Simulation summary

| Compound | System | Theory | Remark | Initial-state O 1s binding-energy shift (relative to its element's mean in the defect-free film) [eV] | Initial-state O 1s binding-energy shift (relative to the same atom without the defect) [eV] |
|---|---|---|---|---|---|
| amorphous In-Ga-Zn oxide (In:Ga:Zn = 2:3:1) | O atom (bonded to 2 In and 1 Ga; 2.60 Å from the defect) at an O vacancy holding one H (charge -1; as H on metal; the missing O was bonded to 1 In and 2 Ga; nearest metals In at 1.8 Å, Ga at 1.8 Å, Ga at 2.4 Å, Zn at 2.8 Å and In at 2.9 Å) | DFT (r2SCAN) | not checked against measurements; a learned potential made the glass; metals trap two of the electrons, and in HSE06 such forms are almost never as stable as charge +1; without the cell's charged background, about 0.2 eV higher per unit of positive charge; with the core hole its sign may differ | 0.13 | -0.29 |
| indium gallium oxide (amorphous, 2 In per 1 Ga) | O atom (bonded to 2 In and 1 Ga; 2.63 Å from the defect) at an O vacancy holding one H (charge -1; as H on metal; the missing O was bonded to 4 In; nearest metals In at 2.0 Å, In at 2.2 Å, In at 2.4 Å, In at 2.6 Å and Ga at 3.4 Å) | DFT (r2SCAN) | not checked against measurements; a learned potential made the glass; it may ionize in a larger cell; metals trap two of the electrons, and in HSE06 such forms are almost never as stable as charge +1; includes a lasting rearrangement of the glass; without the cell's charged background, about 0.2 eV higher per unit of positive charge; with the core hole its sign may differ | 0.38 | 0.02 |
| gallium zinc oxide (amorphous, 1 Ga per 5 Zn) | O atom (bonded to 4 Zn; 3.92 Å from the defect) at interstitial H (charge -1; as a hydroxyl; nearest metals Zn at 2.5 Å, Zn at 2.5 Å, Zn at 3.3 Å, Zn at 3.4 Å and Zn at 3.6 Å) | DFT (r2SCAN) | not checked against measurements; a learned potential made the glass; it may ionize in a larger cell; metals trap two of the electrons, and in HSE06 such forms are almost never as stable as charge +1; without the cell's charged background, about 0.2 eV higher per unit of positive charge; with the core hole its sign may differ | -0.09 | 0.17 |
| indium zinc oxide (amorphous, 1 In per 2 Zn) | O atom (bonded to 1 In and 3 Zn; 2.74 Å from the defect) at interstitial H (charge -1; as H on metal; nearest metals Zn at 1.6 Å, In at 1.8 Å, Zn at 2.4 Å, Zn at 2.9 Å and Zn at 3.1 Å) | DFT (r2SCAN) | not checked against measurements; a learned potential made the glass; usually not the lowest form at this charge; without the cell's charged background, about 0.2 eV higher per unit of positive charge; with the core hole its sign may differ | -0.21 | -0.14 |
| amorphous In-Ga oxide (In:Ga = 1:2) | O atom (bonded to 1 In and 2 Ga; 3.71 Å from the defect) at an O vacancy (charge +2; the missing O was bonded to 1 In and 2 Ga; nearest metals Ga at 2.0 Å, Ga at 2.1 Å, In at 2.2 Å, Ga at 3.3 Å and Ga at 3.5 Å) | DFT (r2SCAN) | not checked against measurements; a learned potential made the glass; without the cell's charged background, about 0.2 eV higher per unit of positive charge; with the core hole its sign may differ | 0.10 | 0.42 |
| non-crystalline In–Ga–Zn oxide with [In]:[Ga]:[Zn] = 2:1:3 | O atom (bonded to 2 In and 2 Zn; 2.39 Å from the defect) at interstitial H (charge -1; as H on metal; nearest metals In at 1.8 Å, Zn at 2.4 Å, Zn at 2.5 Å, In at 2.8 Å and Zn at 3.0 Å) | DFT (r2SCAN) | not checked against measurements; a learned potential made the glass; usually not the lowest form at this charge; without the cell's charged background, about 0.2 eV higher per unit of positive charge; with the core hole its sign may differ | 0.09 | -0.13 |
| amorphous In-Ga oxide (In:Ga = 3:1) | O atom (bonded to 3 In and 1 Ga; 2.44 Å from the defect) at interstitial H (charge -1; as H on metal; nearest metals In at 1.9 Å, In at 1.9 Å, In at 2.4 Å, In at 3.1 Å and In at 3.2 Å) | DFT (r2SCAN) | not checked against measurements; a learned potential made the glass; usually not the lowest form at this charge; without the cell's charged background, about 0.2 eV higher per unit of positive charge; with the core hole its sign may differ | -0.13 | -0.28 |
| amorphous In-Zn oxide (In:Zn = 1:5) | O atom (of a hydroxyl; neighbours Zn at 1.96 Å (which has 4 O), Zn at 2.00 Å (4 O), Zn at 2.21 Å (5 O); H at 0.976 Å; 0.98 Å from the defect) at interstitial H (charge -1; as a hydroxyl; nearest metals Zn at 2.3 Å, Zn at 2.5 Å, Zn at 2.5 Å, Zn at 2.5 Å and In at 2.8 Å) | DFT (r2SCAN) | not checked against measurements; a learned potential made the glass; it may ionize in a larger cell; metals trap two of the electrons, and in HSE06 such forms are almost never as stable as charge +1; includes a lasting rearrangement of the glass; without the cell's charged background, about 0.2 eV higher per unit of positive charge; with the core hole its sign may differ | 0.61 | 0.39 |
| non-crystalline In–Ga–Zn oxide with [In]:[Ga]:[Zn] = 3:2:1 | O atom (bonded to 3 In and 1 Ga; 3.81 Å from the defect) at an O vacancy holding two H (charge 0; as two H on metals; the missing O was bonded to 2 In and 1 Ga; nearest metals Ga at 2.0 Å, In at 2.0 Å, In at 2.2 Å, Ga at 3.2 Å and Ga at 3.4 Å) | DFT (r2SCAN) | not checked against measurements; a learned potential made the glass; with the core hole its sign may differ | -0.23 | 0.04 |
| indium zinc oxide (amorphous, 5 In per 1 Zn) | O atom (bonded to 3 In and 1 Zn; 2.79 Å from the defect) at interstitial H (charge +1; as a hydroxyl; nearest metals In at 2.6 Å, In at 2.7 Å, In at 2.8 Å, In at 2.9 Å and In at 3.1 Å) | DFT (r2SCAN) | not checked against measurements; a learned potential made the glass; without the cell's charged background, about 0.2 eV higher per unit of positive charge; with the core hole its sign may differ | -0.22 | -0.03 |
| non-crystalline In–Ga–Zn oxide with [In]:[Ga]:[Zn] = 4:1:1 | O atom (bonded to 4 In; 3.53 Å from the defect) at an O vacancy holding one H (charge +1; as H on metal; the missing O was bonded to 4 In; nearest metals In at 2.1 Å, In at 2.2 Å, In at 2.3 Å, In at 2.8 Å and In at 3.8 Å) | DFT (r2SCAN) | not checked against measurements; a learned potential made the glass; without the cell's charged background, about 0.2 eV higher per unit of positive charge; with the core hole its sign may differ | -0.11 | 0.02 |
| amorphous In-Ga-Zn oxide (In:Ga:Zn = 5:1:6) | O atom (of a hydroxyl; neighbours In at 2.19 Å (which has 5 O), In at 2.19 Å (6 O), In at 2.25 Å (5 O); H at 0.969 Å; 0.97 Å from the defect) at interstitial H (charge +1; as a hydroxyl; nearest metals In at 2.5 Å, In at 2.6 Å, In at 2.7 Å, Ga at 2.7 Å and Zn at 3.0 Å) | DFT (r2SCAN) | not checked against measurements; a learned potential made the glass; without the cell's charged background, about 0.2 eV higher per unit of positive charge; with the core hole its sign may differ | 1.27 | 1.89 |
| amorphous InGaZnO₄ quenched at 3 K/ps | O atom (bonded to 2 In and 1 Ga; 3.37 Å from the defect) at an O vacancy holding one H (charge -1; as H on metal; the missing O was bonded to 2 In and 1 Zn; nearest metals In at 1.8 Å, In at 1.9 Å, Zn at 2.2 Å, Ga at 3.3 Å and Zn at 3.5 Å) | DFT (r2SCAN) | not checked against measurements; a learned potential made the glass; it may ionize in a larger cell; metals trap two of the electrons, and in HSE06 such forms are almost never as stable as charge +1; without the cell's charged background, about 0.2 eV higher per unit of positive charge; with the core hole its sign may differ | -0.08 | -0.12 |
| Ga₂O₃ in the amorphous state | O atom (bonded to 3 Ga; 2.67 Å from the defect) at an O vacancy with one H 2.4 Å away (charge -1; as H on metal; the missing O was bonded to 4 Ga; the metals nearest to the vacant site are Ga at 1.2 Å, Ga at 1.5 Å, Ga at 3.2 Å, Ga at 3.4 Å and Ga at 3.4 Å) | DFT (r2SCAN) | not checked against measurements; a learned potential made the glass; metals trap two of the electrons; without the cell's charged background, about 0.2 eV higher per unit of positive charge; with the core hole its sign may differ | 0.74 | 0.22 |
| amorphous In-Ga-Zn oxide (In:Ga:Zn = 3:1:2) | O atom (bonded to 1 In, 1 Ga and 2 Zn; 2.90 Å from the defect) at an O vacancy holding one H (charge -1; as H on metal; the missing O was bonded to 1 In and 2 Zn; nearest metals Zn at 1.8 Å, In at 1.9 Å, Zn at 1.9 Å, In at 3.1 Å and Ga at 3.5 Å) | DFT (r2SCAN) | not checked against measurements; a learned potential made the glass; it may ionize in a larger cell; metals trap two of the electrons, and in HSE06 such forms are almost never as stable as charge +1; without the cell's charged background, about 0.2 eV higher per unit of positive charge; with the core hole its sign may differ | 0.46 | 0.07 |
| indium zinc oxide (amorphous, 1 In per 1 Zn) | O atom (bonded to 4 In; 3.46 Å from the defect) at an O vacancy (charge 0; the missing O was bonded to 2 In and 2 Zn; nearest metals In at 1.7 Å, In at 2.0 Å, Zn at 2.1 Å, Zn at 2.5 Å and In at 3.6 Å) | DFT (r2SCAN) | not checked against measurements; a learned potential made the glass; with the core hole its sign may differ | 0.05 | -0.04 |
| amorphous In-Ga-Zn oxide (In:Ga:Zn = 5:1:3) | O atom (bonded to 2 Ga and 1 Zn; 3.56 Å from the defect) at an O vacancy (charge 0; the missing O was bonded to 2 In, 1 Ga and 1 Zn; nearest metals In at 1.7 Å, In at 1.9 Å, Zn at 2.6 Å, Ga at 3.2 Å and Ga at 3.3 Å) | DFT (r2SCAN) | not checked against measurements; a learned potential made the glass; with the core hole its sign may differ | 0.69 | -0.02 |
| amorphous Ga-Zn oxide (Ga:Zn = 5:1) | O atom (bonded to 1 Ga and 2 Zn; 2.98 Å from the defect) at an O vacancy with one H 2.9 Å away (charge -1; as H on metal; the missing O was bonded to 3 Ga; the metals nearest to the vacant site are Ga at 1.6 Å, Ga at 1.6 Å, Ga at 2.1 Å, Ga at 3.4 Å and Ga at 3.4 Å) | DFT (r2SCAN) | not checked against measurements; a learned potential made the glass; metals trap two of the electrons; without the cell's charged background, about 0.2 eV higher per unit of positive charge; with the core hole its sign may differ | -0.65 | -0.29 |
| non-crystalline In–Ga–Zn oxide with [In]:[Ga]:[Zn] = 3:1:1 | O atom (bonded to 3 In and 1 Ga; to 3 In without the defect; 2.66 Å from the defect) at an O vacancy holding two H (charge +2; as one H on metal and a hydroxyl; the missing O was bonded to 2 In and 1 Ga; nearest metals Ga at 1.7 Å, In at 2.3 Å, In at 2.9 Å, In at 3.3 Å and Zn at 3.4 Å) | DFT (r2SCAN) | not checked against measurements; a learned potential made the glass; includes a lasting rearrangement of the glass; without the cell's charged background, about 0.2 eV higher per unit of positive charge; with the core hole its sign may differ | 0.57 | 0.76 |
| amorphous Ga-Zn oxide (Ga:Zn = 2:1) | O atom (bonded to 2 Ga and 1 Zn; 3.43 Å from the defect) at an O vacancy (charge +2; the missing O was bonded to 2 Ga and 1 Zn; nearest metals Ga at 1.8 Å, Zn at 2.3 Å, Ga at 2.4 Å, Ga at 3.1 Å and Ga at 3.1 Å) | DFT (r2SCAN) | not checked against measurements; a learned potential made the glass; without the cell's charged background, about 0.2 eV higher per unit of positive charge; with the core hole its sign may differ | -0.44 | 0.10 |
| amorphous In-Ga-Zn oxide (In:Ga:Zn = 1:1:2) | O atom (bonded to 1 In, 1 Ga and 2 Zn; 3.86 Å from the defect) at interstitial H (charge -1; as a hydroxyl; nearest metals Ga at 2.3 Å, Ga at 2.4 Å, In at 2.8 Å, In at 2.8 Å and Zn at 2.9 Å) | DFT (r2SCAN) | not checked against measurements; a learned potential made the glass; it may ionize in a larger cell; metals trap two of the electrons, and in HSE06 such forms are almost never as stable as charge +1; includes a lasting rearrangement of the glass; without the cell's charged background, about 0.2 eV higher per unit of positive charge; with the core hole its sign may differ | 0.19 | -0.14 |
| indium gallium oxide (amorphous, 1 In per 1 Ga) | O atom (bonded to 3 In; 3.32 Å from the defect) at an O vacancy with one H 4.3 Å away (charge -1; as H on metal; the missing O was bonded to 1 In and 2 Ga; the metals nearest to the vacant site are Ga at 1.6 Å, Ga at 1.7 Å, In at 1.8 Å, Ga at 2.7 Å and Ga at 4.2 Å) | DFT (r2SCAN) | not checked against measurements; a learned potential made the glass; metals trap two of the electrons, and in HSE06 such forms are almost never as stable as charge +1; without the cell's charged background, about 0.2 eV higher per unit of positive charge; with the core hole its sign may differ | -0.55 | -0.15 |
| non-crystalline In–Ga–Zn oxide with [In]:[Ga]:[Zn] = 1:4:1 | O atom (bonded to 3 Ga and 1 Zn; 3.63 Å from the defect) at an O vacancy (charge +2; the missing O was bonded to 1 In and 3 Ga; nearest metals Ga at 2.1 Å, Ga at 2.2 Å, Ga at 2.3 Å, In at 2.5 Å and Ga at 3.1 Å) | DFT (r2SCAN) | not checked against measurements; a learned potential made the glass; includes a lasting rearrangement of the glass; without the cell's charged background, about 0.2 eV higher per unit of positive charge; with the core hole its sign may differ | 0.37 | 0.04 |
| amorphous Ga-Zn oxide (Ga:Zn = 1:1) | O atom (neighbours Ga at 1.89 Å (which has 5 O), Ga at 1.91 Å (5 O), Zn at 2.09 Å (4 O), Zn at 2.32 Å (5 O); 3.71 Å from the defect) at an O vacancy (charge +2; the missing O was bonded to 1 Ga and 3 Zn; nearest metals Ga at 2.1 Å, Zn at 2.7 Å, Zn at 2.8 Å, Zn at 2.9 Å and Ga at 3.2 Å) | DFT (r2SCAN) | not checked against measurements; a learned potential made the glass; includes a lasting rearrangement of the glass; without the cell's charged background, about 0.2 eV higher per unit of positive charge; with the core hole its sign may differ | 0.11 | 0.59 |